Relaxed structures from a DFT study of NO adsorbed on Rh(111) precovered with 3.0 CH2CHCH2 per nm²

They can include metastable forms and reference structures, such as a clean host or a free molecule. Learned potentials proposed many of the starting structures, and made any amorphous part.

A slab (C9H15NORh64), relaxed in rev-vdW-DF2 with the first 32 atoms held:
90
Lattice="10.7803 0 0 -5.3901 9.336 0 0 0 22.5" pbc="T T F"
Rh 0 1.556 6
Rh 2.695 1.556 6
Rh 5.39 1.556 6
Rh 8.085 1.556 6
Rh -1.347 3.89 6
Rh 1.347 3.89 6
Rh 4.043 3.89 6
Rh 6.738 3.89 6
Rh -2.695 6.224 6
Rh 0 6.224 6
Rh 2.695 6.224 6
Rh 5.39 6.224 6
Rh -4.043 8.558 6
Rh -1.348 8.558 6
Rh 1.348 8.558 6
Rh 4.043 8.558 6
Rh 1.347 0.778 8.2
Rh 4.043 0.778 8.2
Rh 6.738 0.778 8.2
Rh 9.433 0.778 8.2
Rh 0 3.112 8.2
Rh 2.695 3.112 8.2
Rh 5.39 3.112 8.2
Rh 8.085 3.112 8.2
Rh -1.347 5.446 8.2
Rh 1.347 5.446 8.2
Rh 4.043 5.446 8.2
Rh 6.738 5.446 8.2
Rh -2.695 7.78 8.2
Rh 0 7.78 8.2
Rh 2.695 7.78 8.2
Rh 5.39 7.78 8.2
Rh -0.001 0 10.39
Rh 2.679 0.003 10.393
Rh 5.378 -0.001 10.357
Rh 8.092 0.002 10.379
Rh 1.348 2.341 10.352
Rh 4.038 2.336 10.372
Rh 6.739 2.328 10.351
Rh -1.348 2.353 10.368
Rh -2.694 4.681 10.387
Rh 0 4.66 10.391
Rh 2.693 4.665 10.388
Rh 5.376 4.675 10.379
Rh -4.034 7.007 10.396
Rh -1.352 6.997 10.371
Rh 1.334 6.999 10.357
Rh 4.047 7.011 10.358
Rh -0.015 1.593 12.493
Rh 2.662 1.571 12.492
Rh 8.1 1.578 12.498
Rh 6.707 3.877 12.496
Rh 0.018 6.208 12.5
Rh 5.38 6.219 12.499
Rh 2.68 6.265 12.506
Rh 5.4 1.574 12.599
Rh 1.369 3.902 12.636
Rh -2.698 6.22 12.627
Rh -1.376 8.539 12.601
Rh 1.372 8.546 12.627
Rh 4.028 8.573 12.633
Rh -1.368 3.889 12.718
Rh 4.06 3.894 12.717
Rh -4.058 8.589 12.729
N -0.018 9.334 13.848
C 3.201 3.396 14.718
C 1.841 3.925 14.699
C -1.46 4.838 14.733
C -2.531 5.83 14.697
C 4.336 8.614 14.715
C -1.679 3.434 14.793
C 4.37 4.2 14.817
C 5.73 8.192 14.75
C -3.944 9.084 14.812
H 3.318 2.319 14.905
H 1.232 0.807 14.998
H 8.086 3.069 14.991
H 1.765 4.968 15.042
H -0.459 5.215 14.968
H 7.276 5.445 15.036
H 5.917 7.135 14.973
O 5.33 0.008 15.072
H 9.541 0.306 15.057
H 4.256 5.257 15.082
H 3.622 7.9 15.145
H -0.89 2.785 15.179
H 1.101 3.274 15.183
H 5.297 3.733 15.162
H -2.264 6.784 15.168
H -2.992 8.742 15.225

A slab (C9H15NORh64), relaxed in rev-vdW-DF2 with the first 32 atoms held:
90
Lattice="10.7803 0 0 -5.3901 9.336 0 0 0 22.5" pbc="T T F"
Rh 0 1.556 6
Rh 2.695 1.556 6
Rh 5.39 1.556 6
Rh 8.085 1.556 6
Rh -1.347 3.89 6
Rh 1.347 3.89 6
Rh 4.043 3.89 6
Rh 6.738 3.89 6
Rh -2.695 6.224 6
Rh 0 6.224 6
Rh 2.695 6.224 6
Rh 5.39 6.224 6
Rh -4.043 8.558 6
Rh -1.348 8.558 6
Rh 1.348 8.558 6
Rh 4.043 8.558 6
Rh 1.347 0.778 8.2
Rh 4.043 0.778 8.2
Rh 6.738 0.778 8.2
Rh 9.433 0.778 8.2
Rh 0 3.112 8.2
Rh 2.695 3.112 8.2
Rh 5.39 3.112 8.2
Rh 8.085 3.112 8.2
Rh -1.347 5.446 8.2
Rh 1.347 5.446 8.2
Rh 4.043 5.446 8.2
Rh 6.738 5.446 8.2
Rh -2.695 7.78 8.2
Rh 0 7.78 8.2
Rh 2.695 7.78 8.2
Rh 5.39 7.78 8.2
Rh 1.347 2.337 10.339
Rh 2.692 0.001 10.376
Rh 5.38 0.002 10.355
Rh 8.081 0.012 10.379
Rh 4.043 2.347 10.387
Rh 6.744 2.33 10.37
Rh 9.421 2.344 10.376
Rh -2.699 4.681 10.4
Rh -0.023 4.667 10.373
Rh 2.693 4.675 10.386
Rh 5.395 4.659 10.369
Rh -4.043 7.004 10.391
Rh -1.349 7.004 10.371
Rh 1.343 6.995 10.38
Rh 4.033 7.001 10.358
Rh 5.393 9.326 10.379
Rh 0.014 1.549 12.496
Rh 2.643 1.591 12.498
Rh 1.321 3.884 12.499
Rh 6.713 3.903 12.51
Rh -0.011 6.189 12.506
Rh 5.381 6.22 12.494
Rh 4.018 8.552 12.511
Rh 5.387 1.591 12.597
Rh 8.123 1.566 12.606
Rh 2.668 6.227 12.632
Rh -2.71 6.261 12.645
Rh 1.376 8.541 12.613
Rh -1.347 8.565 12.579
Rh -1.345 3.886 12.725
Rh 4.031 3.882 12.717
Rh -4.066 8.576 12.724
N 5.405 0.014 13.844
C 8.329 1.835 14.689
C 8.622 3.262 14.736
C 3.931 5.018 14.731
C 2.785 5.914 14.715
C -2.912 6.696 14.714
C 3.866 3.601 14.83
C -0.847 3.808 14.81
C -3.271 8.113 14.754
C -4.602 8.607 14.806
H 4.913 5.484 14.894
H 9.151 1.186 15.022
H -0.014 3.123 15.01
H 7.779 3.928 14.957
H 5.356 7.914 15.02
H -2.466 8.814 14.998
O 5.385 0.024 15.071
H 7.365 1.542 15.123
H 2.903 3.142 15.083
H 1.841 5.466 15.054
H 7.087 6.022 15.094
H 0.625 0.29 15.167
H 4.737 3.054 15.201
H -0.705 4.814 15.21
H -1.931 6.486 15.159
H 2.957 6.906 15.152

A slab (C9H15NORh64), relaxed in rev-vdW-DF2 with the first 32 atoms held:
90
Lattice="10.7803 0 0 -5.3901 9.336 0 0 0 22.5" pbc="T T F"
Rh 0 1.556 6
Rh 2.695 1.556 6
Rh 5.39 1.556 6
Rh 8.085 1.556 6
Rh -1.347 3.89 6
Rh 1.347 3.89 6
Rh 4.043 3.89 6
Rh 6.738 3.89 6
Rh -2.695 6.224 6
Rh 0 6.224 6
Rh 2.695 6.224 6
Rh 5.39 6.224 6
Rh -4.043 8.558 6
Rh -1.348 8.558 6
Rh 1.348 8.558 6
Rh 4.043 8.558 6
Rh 1.347 0.778 8.2
Rh 4.043 0.778 8.2
Rh 6.738 0.778 8.2
Rh 9.433 0.778 8.2
Rh 0 3.112 8.2
Rh 2.695 3.112 8.2
Rh 5.39 3.112 8.2
Rh 8.085 3.112 8.2
Rh -1.347 5.446 8.2
Rh 1.347 5.446 8.2
Rh 4.043 5.446 8.2
Rh 6.738 5.446 8.2
Rh -2.695 7.78 8.2
Rh 0 7.78 8.2
Rh 2.695 7.78 8.2
Rh 5.39 7.78 8.2
Rh 5.383 0.005 10.348
Rh 4.031 2.339 10.348
Rh 0.004 0.005 10.382
Rh 8.087 0.022 10.378
Rh 1.336 2.344 10.374
Rh 6.739 2.343 10.387
Rh 9.433 2.322 10.398
Rh -0.01 4.671 10.365
Rh 2.691 4.671 10.366
Rh 5.398 4.659 10.382
Rh 8.079 4.662 10.36
Rh -4.049 7.021 10.38
Rh -1.334 6.995 10.379
Rh 1.344 7.003 10.386
Rh 4.03 7.002 10.375
Rh -2.7 9.329 10.377
Rh -1.34 3.899 12.498
Rh 1.296 3.902 12.498
Rh -2.703 6.23 12.502
Rh 5.372 6.221 12.514
Rh -1.345 8.53 12.504
Rh 1.322 8.59 12.502
Rh 4.007 8.566 12.503
Rh 5.371 1.548 12.58
Rh 2.678 1.564 12.559
Rh 4.024 3.939 12.605
Rh 6.764 3.93 12.621
Rh 2.699 6.246 12.637
Rh 0.017 1.538 12.651
Rh 8.047 1.563 12.739
Rh -0.017 6.236 12.724
Rh -4.053 8.541 12.723
N 4.013 2.352 13.834
C 0.412 1.22 14.714
C 7.991 2.638 14.746
C 7.024 3.731 14.704
C 0.967 5.704 14.715
C 2.323 6.235 14.713
C 1.377 0.118 14.751
C 7.626 1.267 14.83
C -0.217 6.487 14.832
C -4.384 8.083 14.804
H 0.871 4.619 14.873
H 2.413 0.373 14.997
H 6.574 1.03 15.028
H 9.035 2.906 14.954
H 5.351 7.818 14.999
H 0.813 2.162 15.113
O 3.989 2.339 15.063
H 6.034 3.493 15.111
H 7.412 4.687 15.079
H 3.078 5.566 15.147
H 2.411 7.27 15.073
H -0.119 7.542 15.113
H 8.332 0.541 15.24
H 10.22 0.967 15.154
H -1.129 6.003 15.194
H -3.656 7.354 15.17

A slab (C9H15Rh64), relaxed in rev-vdW-DF2 with the first 32 atoms held:
88
Lattice="10.7803 0 0 -5.3901 9.336 0 0 0 22.5" pbc="T T F"
Rh 0 1.556 6
Rh 2.695 1.556 6
Rh 5.39 1.556 6
Rh 8.085 1.556 6
Rh -1.347 3.89 6
Rh 1.347 3.89 6
Rh 4.043 3.89 6
Rh 6.738 3.89 6
Rh -2.695 6.224 6
Rh 0 6.224 6
Rh 2.695 6.224 6
Rh 5.39 6.224 6
Rh -4.043 8.558 6
Rh -1.348 8.558 6
Rh 1.348 8.558 6
Rh 4.043 8.558 6
Rh 1.347 0.778 8.2
Rh 4.043 0.778 8.2
Rh 6.738 0.778 8.2
Rh 9.433 0.778 8.2
Rh 0 3.112 8.2
Rh 2.695 3.112 8.2
Rh 5.39 3.112 8.2
Rh 8.085 3.112 8.2
Rh -1.347 5.446 8.2
Rh 1.347 5.446 8.2
Rh 4.043 5.446 8.2
Rh 6.738 5.446 8.2
Rh -2.695 7.78 8.2
Rh 0 7.78 8.2
Rh 2.695 7.78 8.2
Rh 5.39 7.78 8.2
Rh 6.738 2.341 10.347
Rh -0.002 0.002 10.389
Rh 2.669 0 10.391
Rh 5.375 0 10.36
Rh 8.099 0.002 10.374
Rh 1.344 2.343 10.361
Rh 4.033 2.347 10.371
Rh -1.345 2.352 10.375
Rh -2.692 4.681 10.387
Rh -0.002 4.657 10.399
Rh 2.691 4.665 10.388
Rh 5.374 4.678 10.38
Rh -4.038 7.007 10.398
Rh -1.363 6.992 10.366
Rh 1.339 6.992 10.354
Rh 4.048 7.011 10.362
Rh 2.709 1.548 12.501
Rh 5.404 1.537 12.514
Rh -0.013 1.592 12.497
Rh 8.06 1.558 12.506
Rh 6.711 3.876 12.495
Rh 5.377 6.221 12.5
Rh 0.014 6.25 12.509
Rh 2.675 6.266 12.504
Rh -1.343 8.561 12.517
Rh 1.331 8.565 12.52
Rh 1.37 3.899 12.637
Rh -2.696 6.217 12.631
Rh 4.022 8.577 12.633
Rh -1.367 3.881 12.72
Rh 4.061 3.893 12.717
Rh -4.055 8.59 12.729
C 3.208 3.409 14.715
C 1.843 3.928 14.698
C -1.473 4.831 14.736
C -2.556 5.808 14.697
C 5.743 8.201 14.745
C 4.35 8.628 14.71
C -1.673 3.425 14.796
C 4.371 4.222 14.81
C -3.929 9.092 14.806
H 3.33 2.333 14.902
H 9.56 0.322 15.049
H 1.25 0.816 14.995
H 8.097 3.046 14.992
H 1.76 4.97 15.041
H -0.475 5.22 14.968
H 7.254 5.411 15.029
H 5.928 7.146 14.972
H 4.248 5.279 15.072
H 3.636 7.918 15.146
H -0.876 2.785 15.182
H 1.11 3.271 15.184
H 5.303 3.766 15.156
H -2.307 6.765 15.172
H -2.978 8.746 15.216
